First-principles data

Q: What does DFT (r2SCAN) give for TiIrGa [F-43m, cubic]?
A: The net moment is 0.43 μB per atom.

Q: What does DFT (PBE) give for Ca2YbAl2H2 [I4/mmm, tetragonal]?
A: The net moment is 0.00 μB per atom.

Q: What does r²SCAN+rVV10 give for Li5Ir2PdPt2 [Amm2, orthorhombic]?
A: The net moment is 0.00 μB per atom.

Task: estimate the r²SCAN+rVV10 result for SrZn [Pnma].
Answer: net moment 0.00 μB per atom

Task: estimate the DFT (PBEsol) result for K3AuC14 [P2, monoclinic].
Answer: net moment 0.00 μB per atom

Task: estimate the DFT (PBE) result for CaTlGa [P63mc].
Answer: net moment 0.00 μB per atom

Task: estimate the r²SCAN+rVV10 result for Na2SiTe3 [P-1, triclinic].
Answer: net moment 0.00 μB per atom

Task: estimate the DFT (r2SCAN) result for Cs3(CO3)F [R-3c, rhombohedral].
Answer: net moment 0.00 μB per atom

Q: What does DFT (r2SCAN) give for MgHfN2 [I41/amd]?
A: The net moment is 0.00 μB per atom.

Q: What does r²SCAN+rVV10 give for KNa4H4F [I4/m]?
A: The net moment is 0.00 μB per atom.

Task: estimate the DFT (r2SCAN) result for PtCdIn [R-3m, rhombohedral].
Answer: net moment 0.00 μB per atom

Task: estimate the DFT (PBE) result for La2YbPd2 [Cmmm].
Answer: net moment 0.00 μB per atom

Q: What does r²SCAN+rVV10 give for full-Heusler Ru2TaGa?
A: The net moment is 0.00 μB per atom.

Task: estimate the DFT (r2SCAN) result for Li2TiS3 [C2/c, monoclinic].
Answer: net moment 0.00 μB per atom

Task: estimate the DFT (r2SCAN) result for LiTiPd2 [P4/mmm, tetragonal].
Answer: net moment 0.00 μB per atom

Task: estimate the r²SCAN+rVV10 result for KGeH3 [P21/m, monoclinic].
Answer: net moment 0.00 μB per atom